triclinic Ca$_{2}$Bi$_{10}$O$_{17}$ (space group P1) / r²SCAN+rVV10 / bulk modulus K: 41 GPa
Ge2WO2F6 (space group Pc) / r²SCAN+rVV10 / bulk modulus K: 22 GPa
triclinic SrLaTaO$_{4}$F$_{2}$ (space group P$\bar{1}$) / r²SCAN / bulk modulus K: 111 GPa
monoclinic HgCd$_{5}$Te$_{2}$Se$_{4}$ (space group C2) / r²SCAN+rVV10 / bulk modulus K: 49 GPa
tetragonal Mo$_{31}$Rh$_{5}$Al$_{4}$ (space group P4/nmm) / r²SCAN / bulk modulus K: 257 GPa
YV3O6 (space group C2/m) / r²SCAN / bulk modulus K: 145 GPa
tetragonal MgPt$_{2}$Cu (space group P4/mmm) / r²SCAN / bulk modulus K: 173 GPa
monoclinic Cr$_{8}$PaTiSn$_{7}$As$_{7}$O$_{48}$ (space group C2) / r²SCAN+U / bulk modulus K: 219 GPa
orthorhombic ScTiNiSi$_{2}$ (space group Pmmn) / r²SCAN / bulk modulus K: 145 GPa
tetragonal CoNi$_{12}$Ga$_{2}$Sb (space group I4/mmm) / r²SCAN / bulk modulus K: 199 GPa
tetragonal ordered Cd$_{0.5}$Zn$_{0.5}$SiP$_{2}$ (space group I$\bar{4}$) / r²SCAN / bulk modulus K: 88 GPa
orthorhombic ScCoSi (space group Pnma) / r²SCAN / bulk modulus K: 127 GPa